First-principles data

| Crystal | Symmetry | Case | Theory | Remark | Result |
|---|---|---|---|---|---|
| zinc-blende ZnS | F4̄3m | P atom occupying a Zn lattice site | DD-RSH-CAM | - | full width at half maximum of the emission band at 300 K for hole capture at charge 0 0.57 eV |
| reaction Ru(acac)3* → Ru(CH₃C(O)CHC(CH₂)O)(acac)2* + H* on Ru(101̄5) precovered with 1.2 acac per nm² | - | 1.69 nm² cell, acac: acetylacetonate | rev-vdW-DF2 | - | d(C–H) at the transition state for the bond being cleaved 1.48 Å; magnitude of the imaginary frequency at the transition state in the rigid-slab approximation 995 cm⁻¹; Q_ads^TS (Bader, net) -1.41 e; zero-point energy correction to the forward activation energy -0.14 eV |
| TiSi2 | Cmcm | free-standing 1.23 nm diameter [001] nanowire, 30 atoms per repeat, as Ti10Si20 | PBEsol on rescaled r²SCAN geometries | - | g(EF), electronic density of states per atom at the Fermi level 0.508 states/(eV atom) |
| TaBr₅(a) → TaBr₄(a) + Br(a) on Si-terminated TaSi₂(101̄2) predosed to a coverage of 7.9 Cl atoms/nm² | - | in-plane cell area 1.53 nm² | RPBE//rev-vdW-DF2 | the surface itself rearranges; the layer rearranges into a lower form than its reference; counts from the reactant's rearranged layer; the top may be too high, as its layer is in a higher form than the reactant's; may include a further rebuilding of the surface; the reactant is unbound in this method, so this means little | forward activation barrier from the adsorbed reactant 1.32 eV |
| C | Fd-3m | Al on C's site next to interstitial H, net spin 0 μB at charge 0 and 1 μB at charge -1 | HSE06 hybrid DFT | the pair isn't bound at some charges; one vibration describes it poorly; from an extrapolated curve; such values missed their lab check | mean number of phonons emitted (Huang–Rhys factor) on relaxing in charge state -1 from the charge 0 geometry 25 |
| free-standing θ-Al₂O₃(010) slab (C2/m) with 10 cation layers | - | indexing cell 11.8 Å × 2.9 Å × 5.6 Å, H₂O uptake of 3 per 64 Å² per side | r²SCAN+rVV10 | not checked against measurements; sensitive to the arrangement of H; the k-mesh can miss a band edge | electron affinity measured from the bulk EC to the mean of the two surface vacuum levels 1.83 eV |
| periclase (MgO) | - | Os atom occupying a Mg lattice site, charge 0, atom: O with 5 Mg at 2.05 to 2.10 Å and 1 Os at 2.18 Å, 2.2 Å from the defect | r²SCAN ΔSCF | such values missed their lab check | O 1s XPS chemical shift relative to the defect-free host 0.17 eV; initial-state term of ΔEB(O 1s) (defective minus perfect crystal) 0.47 eV; core-hole screening component of the oxygen 1s XPS chemical shift vs. the defect-free crystal -0.30 eV |
| unmodified aluminum (111) | - | ordered monolayer of the phosphonic acid C12H11O3P (R-PO(OH)2 → RPO3H* + ½ H2, R = biphenyl-4-yl), surface density 4.15 molecules per nm², 2 in each cell | rev-vdW-DF2 | this kind of calculation missed its lab check; such tilts were far too large; a proton has passed between the heads, so the equation gives their average form | average inclination of the tails to the substrate normal 21 ° |
| a-GaZnO (Ga:Zn = 2:1) | - | Zn atom (neighbours O at 1.87, 1.91, 2.03 and 2.05 Å; nearest metal Zn at 2.72 Å; 6.49 Å from the defect) at an O vacancy holding one H (charge 0; as H on metal; the missing O was bonded to 2 Ga and 1 Zn; nearest metals Ga at 1.8 Å, Ga at 1.9 Å, Zn at 3.3 Å, Ga at 3.3 Å and Ga at 3.3 Å) | HSE06 on r²SCAN geometries | a learned potential made the glass; the structure isn't a minimum in HSE06; it may ionize in a larger cell; this form is never the stable one in HSE06 | atomic s spin population ρs in the PAW sphere 0.003 electrons; p spin population ρp inside the atom's PAW sphere 0.002 electrons; atomic d spin population ρd within the PAW radius 0.001 electrons |
| BN | F-43m | interstitial Ta, in the lowest form on its migration path | HSE06 hybrid DFT | not checked against measurements | lowest of the three principal elastic dipole components, charge +2, Fermi level pinned to the VBM (positive = lattice dilation) 44.4 eV; elastic dipole P_mid (intermediate eigenvalue, positive for outward expansion of the crystal), charge +2, EF = VBM 59.9 eV; highest principal component of the elastic dipole tensor, P_max (charge state +2, Fermi level at the valence band maximum, positive for expansion of the host) 87.8 eV |
| fluorinated m-HfO₂(1̄11), F areal density 18.3 × 10¹⁴ cm⁻² | - | ligand transfer F* + TiCl4 → Cl* + TiFCl3, which hands Cl to a top Hf atom (originally bonded to 5 F and 3 O; already with 2 Cl in place of as many F; already 2.8 Å from its original site), surface area of 1.31 nm² per cell | rev-vdW-DF2//r²SCAN+rVV10 | not checked against measurements; the starting surface has a lower form; the surface is metastable, as it has a lower form | energy of the lowest-energy bound state located relative to the separated reactants -1.25 eV; ΔE_rxn from the most strongly bound state found to the separated products 1.52 eV |
| amorphous In-Ga-Zn-O (In:Ga:Zn = 2:1:3) | - | O atom (bonded to 1 In, 1 Ga and 1 Zn at 1.82 to 2.13 Å), defect-free, melt-quenched sample 5 | HSE06 on r²SCAN geometries | such values missed their lab check; a learned potential made the glass | ¹⁷O quadrupolar coupling constant C_Q 4.43 MHz |
| Rh(111) (clean) | - | band of the umbrella of CH3 bonded to N (2 modes per cell) at the reacting site before the step NMe2* + H* → HNMe2 (earlier: HNMe2 dissociates at a bond to H), in-plane cell area of 1.0 nm² | DFT (PBEsol) | such values missed their lab check in r2SCAN+rVV10 | intensity-weighted average harmonic wavenumber 1376 cm⁻¹ |
| Ni3Si | Pm-3m | added Os atom, having taken the site of one Ni, which it pushed off | r2SCAN meta-GGA | - | q_Bader(Os) -0.67 e; local magnetic moment on Os 0 μ_B; trace of the relaxation volume tensor 23.7 Å³; nearest Os–Ni separation 2.47 Å; nearest Os–Si separation 2.51 Å |
| the gas-phase ion-pair formation e⁻ + GeH3(OSiMe3) → GeH2(OSiMe3)⁺ + H⁻ + e⁻ | - | - | CCSD(T)//ωB97X-D3(BJ) | not checked against measurements | Eth (thermochemical, 0 K) 9.86 eV |
| aqueous oxidation of the Si-Si bond of SiH-Si at a corner of a ten-atom cage cut from silicon and capped with H, as on a (111) face (a cluster model of silicon) by H2SO5 | - | 3 additional explicit water molecules, 1 M preassociated etchant, single-step oxidation | ωB97M-V/C-PCM//B3LYP-D4 | this method missed its lab check | G(reactant complex) − G(separated reactants) at 25 °C 38.2 kJ/mol; free-energy barrier relative to infinitely separated reactants, 2 Si-O bonds form, Si-Si breaks, O-O breaks, 2 H transfers, 25 °C 160.7 kJ/mol; free energy of the product complex with respect to the isolated reactants at 25 °C -442.5 kJ/mol |
| monoclinic indium gallium zinc oxide (InGaZnO₄) | P2/m | F interstitial adjacent to a F atom occupying an O lattice site, ordered cations, at the O site with nearest neighbours 2 Ga + 2 Zn (d_avg = 1.99 Å), spin moment 1 μB in the +1 charge state and 0 μB in the 0 charge state | HSE06 hybrid DFT | such values missed their lab check | energy of the effective phonon mode at charge +1, 1D configuration coordinate for the +1/0 transition 22 meV; ΔE_rel at q = 0, initial geometry q = +1 1.59 eV; mean number of phonons emitted (Huang–Rhys factor) on relaxing in charge state 0 from the charge +1 geometry 46; energy of the effective phonon mode at charge 0, 1D configuration coordinate for the +1/0 transition 31 meV; FWHM at 0 K of the luminescence from electron capture by a centre of charge +1 0.55 eV |
| homogeneous gas reaction in which SnCl₄ and BBr₃ swap ligands to yield SnBrCl₃ and BBr₂Cl | - | - | ωB97M-V//ωB97X-D3(BJ) | - | Eckart transmission coefficient for the highest-energy transition state at 100 °C 1; Eckart transmission coefficient for the highest-energy transition state at 200 °C 1; Eckart transmission coefficient for the highest-energy transition state at 300 °C 1; Eckart transmission coefficient for the highest-energy transition state at 400 °C 1 |
| a-TiSi₂O₆ | - | reaction Si-O + NH3 → Si-NH2 + H-O of one molecule with one Si-O bond, on average for 3 bonds taken as representative | PBE0-D3(BJ) on r²SCAN+rVV10 geometries | barely checked against measurements; a learned potential made the glass; probably about 0.2 eV too low, to judge by coupled cluster on molecules; the search is unsure in glasses with a metal; at some sites the attacked bond doesn't fully break; at some sites it includes a lasting rearrangement of the glass | TS energy (relative to the isolated molecule and bare glass) 1.83 eV |
| the reaction WOF* → WF* + O* on Si-terminated tetragonal WSi2(112) precovered with 9.6 O per nm² | - | 1.24 nm² cell | r²SCAN+rVV10//rev-vdW-DF2 | the same calculation in rev-vdW-DF2 missed its lab check on clean surfaces' barriers; the surface itself rearranges; the layer rearranges into a higher form than its reference, and a lower one may exist; the layer has a lower arrangement that the search missed; the barrier may be too high, as the path starts above the reactants' lowest state; the saddle has no imaginary mode on a rigid slab; the search may have missed a lower arrangement of the layer; may include a further rebuilding of the surface; the barrier may be too low, as DFT didn't follow the whole path | forward activation barrier from the adsorbed reactant 2.13 eV |
| rutile SnO₂ | P4₂/mnm | Sn vacancy adjacent to a Sb atom occupying a Sn lattice site, charge -2, spin 1/2, about C1 symmetry, nucleus: Sn with 6 O at 2.04 to 2.09 Å, 3.98 Å from the atom with the most spin | r²SCAN on HSE06 geometries | not fully relaxed | atomic spin population (Voronoi partitioning) -0.001 electrons |
| amorphous In-Ga-Zn-O (In:Ga:Zn = 2:1:2) | - | Ga atom (bonded to 5 O; to 4 O without the defect; 3.36 Å from the defect) at an O vacancy holding two H (charge 0; as two H on metals; the missing O was bonded to 2 In and 1 Zn; nearest metals Zn at 2.0 Å, In at 2.1 Å, Zn at 2.9 Å, In at 3.1 Å and Zn at 3.4 Å) | r2SCAN meta-GGA | such values missed their lab check; a learned potential made the glass; includes a lasting rearrangement of the glass | ⁷¹Ga quadrupole coupling C_Q (eQV_zz/h) -12.9 MHz; quadrupole asymmetry parameter η 0.79 |
| wurtzite AlN | P63mc | W on Al's site, charge -1, spin 2, about Cs symmetry, nucleus: W with 4 N at 2.03 to 2.17 Å, part of the defect and with the most spin | HSE06 hybrid DFT | transition-metal guests' couplings missed their lab check; sensitive to the k-mesh; much of the isotropic part may be the PAW potential's error; the PAW potential made test molecules' isotropic parts too large; the orbital term is left out, and may be large; the isotropic part lacks core polarization; in a test radical the isotropic part was over 25% off the all-electron value | principal ¹⁸³W hyperfine coupling constant (smallest in magnitude) -1.81 MHz; ¹⁸³W hyperfine tensor principal value of intermediate magnitude -13.2 MHz; ¹⁸³W principal hyperfine coupling constant of largest magnitude -39.8 MHz |
| amorphous In-Ga-Zn oxide (In:Ga:Zn = 5:1:6) | - | O atom (bonded to 2 In and 2 Zn; 2.30 Å from the defect) at an O vacancy with one H 2.5 Å away (charge -1; as H on metal; the missing O was bonded to 2 In and 2 Zn; the metals nearest to the vacant site are In at 1.6 Å, In at 1.9 Å, In at 2.5 Å, Zn at 2.5 Å and Zn at 2.8 Å) | LAK on r²SCAN geometries | such values missed their lab check; a learned potential made the glass; it may ionize in a larger cell; metals trap two of the electrons, and in HSE06 such forms are almost never as stable as charge +1; includes a lasting rearrangement of the glass | ¹⁷O quadrupolar coupling constant C_Q 3.10 MHz |
| TiB2 | P6/mmm | C migration by the interstitial mechanism, in the slowest direction, along [001] | r²SCAN+rVV10 + harmonic transition-state theory on rescaled r²SCAN geometries and vibrations | not checked against measurements; one hop wasn't confirmed by a DFT saddle, so a barrier may be higher; most of the impurity would be trapped at vacancies, so a measured diffusivity would be lower; reaching this path from the most stable site may cost more | common logarithm of the diffusion constant in m² s⁻¹ at 100 °C -14.8; common logarithm of the diffusion constant in m² s⁻¹ at 400 °C -10.9; common logarithm of the diffusion constant in m² s⁻¹ at 800 °C -9.2; Arrhenius activation energy Ea of diffusion at 400 °C 0.64 eV; log10 D0 (D0 in m²/s, T = 400 °C) -6.1 |
| bare cubic TaN(100), distorted | - | P atom (bonded to N and 2 Ta of the surface) of reacted PCl3 (split into P (on N and Ta) and 3 × Cl (on Ta)), coverage 0.65 per nm² | r²SCAN+rVV10 | the thin slab distorts; the surface is metastable, as it has a lower form; other products may be lower | phosphorus–nitrogen bond distance to the surface 1.73 Å; smallest r(P–Ta) to a substrate atom 2.48 Å; max. P-Ta bond length (adsorbate-substrate) 2.49 Å; height z (z = 0 at the top heavy atom of the adsorbate-free surface) 1.0 Å |
| monoclinic ZrO₂ | - | Mg atom occupying a Zr lattice site adjacent to a Cl atom occupying an O lattice site, charge -2, spin 1/2, on the O site with 3 Zr at a mean 2.09 Å, about C1 symmetry, nucleus: Zr with 7 O at 2.03 to 2.28 Å, 3.98 Å from the atom with the most spin | r²SCAN on HSE06 geometries | not checked against measurements | quadrupole interaction constant eQV_zz/h for zirconium-91 -27.7 MHz |
| Al(MeCp)Cl adsorbed on Al-terminated D023-ZrAl3(110) | - | - | rev-vdW-DF2 | - | Bader net charge Q_ads -0.74 e; change in work function due to adsorption of one adsorbate per 1.47 nm² -0.29 eV; harmonic ν_max of the adsorbate 3129 cm⁻¹ |
| Al-site Mo at the [11̄0] symmetric tilt Σ3 (111) grain boundary in CsCl-type IrAl | - | energetically preferred site, 0.62 nm² of boundary area per solute atom | r2SCAN meta-GGA | - | d_min(Mo-Ir) at the Mo solute 2.73 Å; d_min(Mo-Al) at the Mo solute 3.14 Å; net Bader charge of the Mo solute 1.07 e; Hirshfeld-projected local moment on the Mo impurity atom 0.00 μ_B; molybdenum solute atomic volume from Voronoi analysis 17.1 Å³ |
| amorphous In-Ga-Zn-O (In:Ga:Zn = 1:2:1) | - | O vacancy (charge +1) | r2SCAN meta-GGA | not checked against measurements; a learned potential made the glass; such forms are almost never the stable ones; some sites may ionize in a larger cell; some sites aren't minima in HSE06 | square root of the second central moment of the full In, Ga and H EPR hyperfine pattern (mean over 34 sites) 188.6 mT; standard deviation σ of the entire electron paramagnetic resonance spectrum due to indium, gallium and hydrogen hyperfine splittings, smallest of 34 sites 24.6 mT; square root of the second central moment of the full In, Ga and H EPR hyperfine pattern, maximum over 34 sites 712.6 mT; 1σ scatter over 34 sites in the square root of the second central moment of the full ESR spectrum from In, Ga and H hyperfine splittings 179.9 mT |
| ordered Hf₀.₅Zr₀.₅O₂ | Pc | Zr vacancy adjacent to the O vacancy, O site, 2 Hf + 2 Zr neighbours at a mean 2.19 Å, net moment 0 μB at charge +2 and 1 μB at charge +1, metastable form at charge +1 | DD-r²SCAN | a lower electronic state was found; one vibration describes it poorly; the carrier changes its orbital on the way; from an extrapolated curve; such barriers missed their lab check, and real ones can be far lower | ΔEb for electron capture, q = +2 (classical, from potential energy curves along the configuration coordinate) 0.00 eV |
| the aqueous cleavage of the Ge-Ge bond of GeH2(GeH3)-GeH3 (a cluster model of germanium) by water | - | no further explicit waters, etchant at 1 mol/L, direct path with no adduct | ωB97M-V/SMD//B3LYP-D4 | this method missed its lab check | G(reactant complex) − G(separated reactants) at 25 °C 11.3 kJ/mol; Gibbs energy of the transition state relative to the separated reactants (Ge-O forming, Ge-Ge breaking and H transfer, 25 °C) 197.8 kJ/mol; free energy of the product complex with respect to the isolated reactants at 25 °C 31.2 kJ/mol |